First-principles data

formula  space group  theory  remark  result
Mn1 O6 Si2 Sr1  I4/m  r2SCAN+U  -  largest atomic moment 4.10 μB; magnetisation 0.00 T; lead of parallel spins over the best other order -3.7 meV per magnetic atom
O5 Ti2 Y1  Cc  r2SCAN+U  -  largest atomic moment 0.64 μB; magnetisation 0.00 T; lead of parallel spins over the best other order -1 meV per magnetic atom
Cu5 F1 O4  P-1  r²SCAN  -  largest atomic moment 0.60 μB; magnetisation 0.00 T; size of the spin polarisation at Fermi level 0.00 %; lead of parallel spins over the best other order -36 meV per magnetic atom
Co3 Ni1  Pm-3m  r²SCAN  -  largest atomic moment 1.99 μB; magnetisation 1.71 T; size of the spin polarisation at Fermi level 67 %; lead of parallel spins over the best other order 172 meV per magnetic atom
Al2 Co3 Cu1 Ti2  Pn-3m  r²SCAN  the magnetic order is undecided  largest atomic moment 1.21 μB; magnetisation 0.00 T; size of the spin polarisation at Fermi level 0.00 %; lead of parallel spins over the best other order -4 meV per magnetic atom
Ca1 Cu3 O4  P4/mmm  r2SCAN+U  -  largest atomic moment 0.68 μB; magnetisation 0.00 T; lead of parallel spins over the best other order -117.1 meV per magnetic atom
Fe5 Ge1 Si4  P2_12_12_1  r²SCAN  the magnetic order is undecided  largest atomic moment 1.80 μB; lead of parallel spins over the best other order -1 meV per magnetic atom
S5 Sn1 V1 Y1  C2/m  r2SCAN+rVV10  -  largest atomic moment 1.66 μB; magnetisation 0.00 T; lead of parallel spins over the best other order -6 meV per magnetic atom
lithium iron(III) phosphate  P2_1/c  r2SCAN+U  -  largest atomic moment 3.99 μB; magnetisation 0.00 T; lead of parallel spins over the best other order -14 meV per magnetic atom
B2 Fe1 Ru2 Th1  P-6m2  r²SCAN  -  largest atomic moment 2.95 μB; magnetisation 0.02 T; size of the spin polarisation at Fermi level 1 %; lead of parallel spins over the best other order -8 meV per magnetic atom
ZrMn2Be3  P6/mmm  r²SCAN  -  largest atomic moment 3.06 μB; magnetisation 0.00 T; size of the spin polarisation at Fermi level 0.00 %; lead of parallel spins over the best other order -138 meV per magnetic atom
Ag1 Cr1 Cu1 Fe1 O4  Pmc2_1  r2SCAN+U  -  largest atomic moment 3.98 μB; magnetisation 0.00 T; lead of parallel spins over the best other order -22 meV per magnetic atom
Cu1 In1 Mn1 O5 Zn2  R3m  r2SCAN+U  -  largest atomic moment 3.99 μB; lead of parallel spins over the best other order -114 meV per magnetic atom
Ba2ReO3N  Cmcm  r²SCAN  the magnetic order is undecided  largest atomic moment 0.21 μB; magnetisation 0.06 T; size of the spin polarisation at Fermi level 85 %; lead of parallel spins over the best other order 0.0 meV per magnetic atom
Ba1 Co4 N2  Cmmm  r²SCAN  the magnetic order is undecided  largest atomic moment 1.78 μB; magnetisation 0.00 T; size of the spin polarisation at Fermi level 0.00 %; lead of parallel spins over the best other order -2 meV per magnetic atom
Ca1 Fe1 Sn3  Pm-3n  r²SCAN  -  largest atomic moment 2.42 μB; magnetisation 0.00 T; size of the spin polarisation at Fermi level 0.00 %; lead of parallel spins over the best other order -39 meV per magnetic atom
VCo4H5  I4/m  r²SCAN  -  largest atomic moment 0.91 μB; magnetisation 0.39 T; size of the spin polarisation at Fermi level 67 %
alpha-manganese orthogermanate  -  r2SCAN+U  -  largest atomic moment 4.26 μB; magnetisation 0.00 T; lead of parallel spins over the best other order -21 meV per magnetic atom
Ga3 Ni1 O3  P6_3/m  r²SCAN  -  largest atomic moment 0.40 μB; magnetisation 0.00 T; lead of parallel spins over the best other order -11 meV per magnetic atom
IrP2O5  C2/c  r2SCAN+rVV10  the magnetic order is undecided  largest atomic moment 0.31 μB; magnetisation 0.00 T; size of the spin polarisation at Fermi level 0.00 %; lead of parallel spins over the best other order -2 meV per magnetic atom
O5 Ru1 Sr2  C2/m  r²SCAN  -  largest atomic moment 0.95 μB; magnetisation 0.00 T; size of the spin polarisation at Fermi level 0.00 %; lead of parallel spins over the best other order -27 meV per magnetic atom
Co3 Ge1  Immm  r²SCAN  -  largest atomic moment 1.88 μB; magnetisation 1.28 T; size of the spin polarisation at Fermi level 63 %; lead of parallel spins over the best other order 96 meV per magnetic atom
Al2 Lu1 Mn1  Cmcm  r²SCAN  -  largest atomic moment 3.45 μB; magnetisation 0.49 T; size of the spin polarisation at Fermi level 33 %; lead of parallel spins over the best other order 72 meV per magnetic atom
CrAgAl2  Fm-3m  r²SCAN  -  largest atomic moment 3.51 μB; magnetisation 0.72 T; size of the spin polarisation at Fermi level 20 %; lead of parallel spins over the best other order 87 meV per magnetic atom
Fe1 Fr2 Ni1 O4  P2_1/m  r2SCAN+U  -  largest atomic moment 3.61 μB; magnetisation 0.00 T; lead of parallel spins over the best other order -379 meV per magnetic atom
H1 O10 V4  Aem2  r2SCAN+U  -  largest atomic moment 0.63 μB; magnetisation 0.00 T; lead of parallel spins over the best other order -4.6 meV per magnetic atom
ZrMn2Ru3  P-3m1  r²SCAN  -  largest atomic moment 3.67 μB; magnetisation 0.00 T; size of the spin polarisation at Fermi level 0.00 %; lead of parallel spins over the best other order -104 meV per magnetic atom
Cm6NiAs2  P-62m  r²SCAN  -  largest atomic moment 7.25 μB; magnetisation 2.37 T; size of the spin polarisation at Fermi level 27 %; lead of parallel spins over the best other order 24 meV per magnetic atom
Fe6 Zn1  I4/mmm  r²SCAN  -  largest atomic moment 2.83 μB; magnetisation 2.20 T; size of the spin polarisation at Fermi level 51 %; lead of parallel spins over the best other order 35 meV per magnetic atom
Co1 Fe1 Si1 Ti2  Cm  r²SCAN  -  largest atomic moment 2.16 μB; magnetisation 0.21 T; size of the spin polarisation at Fermi level 0.00 %; lead of parallel spins over the best other order 31 meV per magnetic atom
N3 Ni1 Si2  Cmc2_1  r²SCAN  -  largest atomic moment 0.90 μB; magnetisation 0.20 T; lead of parallel spins over the best other order 3 meV per magnetic atom
Cu2 Ge1 O6 Si1  Pmmn  r2SCAN+U  -  largest atomic moment 0.73 μB; magnetisation 0.00 T; lead of parallel spins over the best other order -7 meV per magnetic atom